DFT results

According to harmonic transition-state theory on rev-vdW-DF2, the dissociation of adsorbed Ti(CH3)Cl3 into adsorbed Ti(CH2)Cl3 and H on Si/Ti-terminated C54 TiSi2(131) (a < b < c setting) (remark: this method missed its lab check on barriers; a lower path, on which other bonds change too, may exist; it probably has a faster way to split) has a log10 kf(200 °C) in s⁻¹ of 1.3, a log10 kf(300 °C) in s⁻¹ of 3.4, a log10 kf(400 °C) in s⁻¹ of 4.9, a log10 kb (s⁻¹ per site, unit coverages) at 300 °C of -0.1 and a log10 of the reaction probability per incident gas molecule at 300 °C of 0.0.
At the harmonic transition-state theory on rev-vdW-DF2 level, the reaction Ir(MeCp)(cod)* → Ir(MeCp)* + cod* on Ir(211) precovered with 7.7 CO per nm² (1.82 nm² cell, cod: 1,5-cyclooctadiene) (remark: this method missed its lab check on clean surfaces' barriers; a lower path may have been missed; DFT didn't follow the whole path; may be too fast, as any rise to the separated fragments isn't counted) shows a log10 kf(200 °C) in s⁻¹ of -3.3, a log10 kf(300 °C) in s⁻¹ of -0.5, a log10 kf(400 °C) in s⁻¹ of 1.4 and a log10 of the reactive uptake coefficient at 300 °C, excluding site blocking by the layer of -7.7.
According to harmonic transition-state theory on rev-vdW-DF2, the dissociation of adsorbed Al(CH3)3 into adsorbed Al(CH3)2 and CH3 on the Al/Co-terminated CoAl(110) surface bearing 3.3 CH2CHCH2 per nm² (0.91 nm² cell) (remark: this method missed its lab check on clean surfaces' barriers; only an estimate, as no saddle converged; DFT didn't follow the whole path) has a log10 kf(200 °C) in s⁻¹ of 6.6, a log10 kf(300 °C) in s⁻¹ of 7.5, a log10 kf(400 °C) in s⁻¹ of 8.2, a log10 kb (s⁻¹ per site, unit coverages) at 300 °C of -2.3 and a log10 of the reactive uptake coefficient at 300 °C, excluding site blocking by the layer of -4.9.
According to harmonic transition-state theory on optB88-vdW//rev-vdW-DF2, the dissociation of adsorbed C2H5 into adsorbed CH3CH and H on the Al/Ru-terminated RuAl(110) surface (remark: the same calculation in rev-vdW-DF2 missed its lab check on barriers) has a log10 kf(200 °C) in s⁻¹ of 11.4, a log10 kf(300 °C) in s⁻¹ of 11.7, a log10 kf(400 °C) in s⁻¹ of 11.9 and a log10 kb (s⁻¹ per site, unit coverages) at 300 °C of 8.5.
According to harmonic transition-state theory on rev-vdW-DF2, the reaction WOF4* → WOF3* + F* on Si-terminated tetragonal WSi2(112) precovered with 5.6 I per nm² (1.24 nm² cell) (remark: this method missed its lab check on clean surfaces' barriers; the surface itself rearranges; the layer has a lower arrangement that the search missed; the layer rearranges into a higher form than its reference, and a lower one may exist; may include a further rebuilding of the surface; may be too fast, as any rise to the separated fragments isn't counted) has a log10 kf(200 °C) in s⁻¹ of 0.7, a log10 kf(300 °C) in s⁻¹ of 2.7 and a log10 kf(400 °C) in s⁻¹ of 4.1.
According to harmonic transition-state theory on RPBE//rev-vdW-DF2, the reaction Rh(C2H4)2(acac)* + O* → Rh(C2H4)2* + CH3C(O)2CHC(CH3)O* on Rh(111) precovered with 7.6 O per nm² (1.57 nm² cell, acac: acetylacetonate) (remark: the layer has a lower arrangement that the search missed; the barrier may be too high, as the path starts above the reactants' lowest state; the layer rearranges into a higher form than its reference, and a lower one may exist; the search may have missed a lower arrangement of the layer; the barrier may be too low, as DFT didn't follow the whole path; DFT didn't follow the whole path; may be too fast, as any rise to the separated fragments isn't counted) has a base-10 logarithm of the per-site forward rate constant in s⁻¹ at 200 °C and unit coverages of -18.0, a base-10 logarithm of the per-site forward rate constant in s⁻¹ at 300 °C and unit coverages of -12.8 and a base-10 logarithm of the per-site forward rate constant in s⁻¹ at 400 °C and unit coverages of -9.1.
At the harmonic transition-state theory on r2SCAN+rVV10//rev-vdW-DF2 level, SiHCl3* → SiCl3* + H*, Ni/Si-terminated NiSi(111), 1.3 iPr-amd nm⁻² precoverage (1.54 nm² cell, iPr-amd: N,N'-diisopropylacetamidinate) (remark: the same calculation in rev-vdW-DF2 missed its lab check on clean surfaces' barriers; the layer rearranges into a higher form than its reference, and a lower one may exist; may be too fast, as any rise to the separated fragments isn't counted) shows a log10 kf(200 °C) in s⁻¹ of 7.2, a log10 kf(300 °C) in s⁻¹ of 8.0, a log10 kf(400 °C) in s⁻¹ of 8.6 and a log10 of the reactive uptake coefficient at 300 °C, excluding site blocking by the layer of -3.9.
According to harmonic transition-state theory on rev-vdW-DF2, CC(O)O* → CO2* + C* on O/Ru(10-15) (O precoverage = 14.8 nm⁻²) (1.35 nm² cell) (remark: this method missed its lab check on clean surfaces' barriers; the layer rearranges into a higher form than its reference, and a lower one may exist; the search may have missed a lower arrangement of the layer) has a log10 kf(200 °C) in s⁻¹ of 7.5, a log10 kf(300 °C) in s⁻¹ of 8.7 and a log10 kf(400 °C) in s⁻¹ of 9.5.
According to harmonic transition-state theory on rev-vdW-DF2, the reaction NiCp(NO)* → Ni(cyclo[CCHCHCHCH])(NO)* + H* on Si-terminated NiSi2(111) precovered with 15.6 Ni per nm² (1.15 nm² cell) (remark: this method missed its lab check on clean surfaces' barriers; may be too fast, as any rise to the separated fragments isn't counted) has a log10 kf(200 °C) in s⁻¹ of 6.8, a log10 kf(300 °C) in s⁻¹ of 8.0, a log10 kf(400 °C) in s⁻¹ of 8.8 and a log10 of the reaction probability per incident gas molecule at 300 °C of 0.0.
At the harmonic transition-state theory on rev-vdW-DF2 level, the reaction NH3* → NH2* + H* on Mo(321) precovered with 1.2 PhEt per nm² (1.67 nm² cell, PhEt: ethylbenzene) (remark: this method missed its lab check on clean surfaces' barriers) shows a log10 kf(200 °C) in s⁻¹ of 7.6, a log10 kf(300 °C) in s⁻¹ of 8.3, a log10 kf(400 °C) in s⁻¹ of 8.8 and a log10 kb (s⁻¹ per site, unit coverages) at 300 °C of -4.5.
According to harmonic transition-state theory on rev-vdW-DF2, the reaction Ni(acac)2* → Ni(CH3C(O)CHC(CH2)O)(acac)* + H* on Al-terminated Ni2Al3(10-11) (acac: acetylacetonate) (remark: this method missed its lab check on barriers) has a log10 kf(200 °C) in s⁻¹ of 4.7, a log10 kf(300 °C) in s⁻¹ of 6.0, a log10 kf(400 °C) in s⁻¹ of 7.0, a log10 kb (s⁻¹ per site, unit coverages) at 300 °C of 4.6 and a log10 of the reaction probability per incident gas molecule at 300 °C of 0.0.
According to harmonic transition-state theory on RPBE//rev-vdW-DF2, the reaction NiCp(NO)* → Ni(cyclo[CCHCHCHCH])(NO)* + H* on Al/Ni-terminated NiAl(110) precovered with 2.1 CH3CH(CH2)CH3 per nm² (0.94 nm² cell) (remark: may be too fast, as any rise to the separated fragments isn't counted) has a log10 kf(200 °C) in s⁻¹ of -4.8, a log10 kf(300 °C) in s⁻¹ of -1.7, a log10 kf(400 °C) in s⁻¹ of 0.5 and a log10 of the reactive uptake coefficient at 300 °C, excluding site blocking by the layer of -17.6.